Calculated properties

According to HSE06, Li3AgCu2P2S8 (C2) has an average nearest-neighbor distance around Ag (CN = 4) of 2.518 Å and an average nearest-neighbor distance around Li (CN = 4) of 2.486 Å.
At the r2SCAN level, CuAgAl2STe3 (P1) shows an average nearest-neighbor distance around Ag (CN = 4) of 2.717 Å.
At the r2SCAN level, CuAg3In4Te8 (Cm) shows an average nearest-neighbor distance around Ag (CN = 4) of 2.785 Å and an average nearest-neighbor distance around Cu (CN = 4) of 2.596 Å.